First-principles data

- Mg3Zn3SSe2Te3 (Pm, #6): PBEsol0 calculated band gap 2.83 eV
- GaTaO4 (C2/m, #12): AK13 electron effective mass 1.69 electron masses
- BeHgZnS3 (Imm2, #44), +1.5% biaxial strain in the (100) plane: DFT (PBEsol) (remark: doubtful) mean electronic relative permittivity 7.134, long-wavelength refractive index (mean over directions) 2.671
- BeHgS2 (I-42d, #122): r2SCAN meta-GGA electron effective mass 0.24 electron masses
- HfAlSi (P-62m): HSE06 hybrid DFT density of states within about 0.2 eV of the Fermi level 0.483 states/eV per atom
- LaSi2 (P6/mmm): DFT-LDA volume 20.6 Å³ per atom
- CuIn3P2S2 (P-4m2, #115): PET-OMat-S (machine-learned potential) formation energy -0.35 eV per atom
- antipolar orthorhombic ZrO2: DFT (PBEsol) formation energy -3.51 eV per atom; vs observed: ZrO2 (phase not stated): formation enthalpy = -1097.5 kJ/mol (single crystal, 298.15 K, combustion calorimetry)
- Sc3CuAl2 (P4/mmm, #123): r2SCAN meta-GGA volume 18.6 Å³ per atom
- LiYBr4 (C2/m, #12): GAM (remark: doubtful: it includes the strain energy of another functional's geometry) formation energy -1.68 eV per atom
- Cs2SI2Cl2Br2 (Fmmm): r2SCAN meta-GGA (remark: doubtful: the cell and its end members may not have kept one structure) energy of mixing from Cs2SCl4Br2 and Cs2SI4Br2 in the I4/mmm structure -27.59 meV/atom
- Cs2K2BeSb2 (R-3m): r2SCAN meta-GGA formation energy -0.49 eV per atom
- Ca2SiF8 (C2/m, #12): r2SCAN meta-GGA volume 12.3 Å³ per atom
- Ir2RhP3I5Cl (Cm, #8): r²SCAN+rVV10 (remark: doubtful: it includes the strain energy of another functional's geometry) energy of mixing from Rh3P3I5Cl and Ir3P3I5Cl in the P31m structure -2.079 meV/atom
- Ag2CdVTe4 (I-42m, #121): PET-OMat-S (machine-learned potential) shear modulus (Hill average) 8.95 GPa, Young's modulus (Hill average) 24.98 GPa, elastic constant C11 47.38 GPa, elastic constant C12 36.57 GPa, elastic constant C13 35.45 GPa, elastic constant C33 47.47 GPa
- Na2CaMgAs2 (P-4m2, #115): r2SCAN meta-GGA volume 26.1 Å³ per atom
- Li2CdSiSe4 (I-42m, #121): HSEsol calculated band gap 2.83 eV
- CsZnSb (R3m, #160): PET-OMat-S (machine-learned potential) shear modulus (Hill average) 7.94 GPa, Young's modulus (Hill average) 20.92 GPa, elastic constant C11 55.20 GPa, elastic constant C12 11.93 GPa, elastic constant C13 3.67 GPa, elastic constant C33 31.54 GPa
- Pd3Al (P6_3/mmc, #194): DFT-LDA density of states within about 0.2 eV of the Fermi level 0.835 states/eV per atom
- Sr4P2ClBr (P2/m, #10): DFT-LDA mean electronic relative permittivity 5.678, long-wavelength refractive index (mean over directions) 2.383
- MgZn4Se2Te3 (I-4m2, #119), -1.2% uniaxial strain along [001]: PBEsol+U calculated band gap 1.13 eV
- PdGeSe4 (P2/m, #10): HSE06 hybrid DFT (remark: doubtful) calculated band gap 0.39 eV
- NaGaIn2Cl6 (R-3): EV93 calculated band gap 2.55 eV
- BaSrSn (F-43m, #216): HSE06 hybrid DFT calculated band gap 0.73 eV